Calculated properties

lanthanum silver zinc arsenide LaAgZnAs2 [P2/m, no. 10] by DD-RSH-CAM with spin-orbit coupling => theoretical difference between the lowest direct and fundamental band gaps (E_dir − Eg) in DD-RSH-CAM 0.21 eV
ordered Mg0.8Cd0.2O [C2/m, no. 12] by DD-RSH-CAM with spin-orbit coupling => theoretical difference between the lowest direct and fundamental band gaps (E_dir − Eg) in DD-RSH-CAM 0.42 eV
MgIn2Se2S2 [R-3m] by DD-RSH-CAM with spin-orbit coupling => theoretical difference between the lowest direct and fundamental band gaps (E_dir − Eg) in DD-RSH-CAM 0.00 eV
brownmillerite-type Sr2In2O5 by DD-RSH-CAM with spin-orbit coupling => theoretical difference between the lowest direct and fundamental band gaps (E_dir − Eg) in DD-RSH-CAM 0.00 eV
ordered BeSiAs1.5P0.5 [C2, no. 5] by DD-RSH-CAM with spin-orbit coupling => theoretical difference between the lowest direct and fundamental band gaps (E_dir − Eg) in DD-RSH-CAM 0.06 eV
delta-SrSiO3 by DD-RSH-CAM with spin-orbit coupling => theoretical difference between the lowest direct and fundamental band gaps (E_dir − Eg) in DD-RSH-CAM 0.00 eV
Ga8O5(BO4)(BO3)3 [Cm, no. 8] by DD-RSH-CAM with spin-orbit coupling => theoretical difference between the lowest direct and fundamental band gaps (E_dir − Eg) in DD-RSH-CAM 0.02 eV
anti-Ruddlesden-Popper Sr4P2O [I4/mmm, no. 139] by DD-RSH-CAM with spin-orbit coupling => theoretical difference between the lowest direct and fundamental band gaps (E_dir − Eg) in DD-RSH-CAM 0.04 eV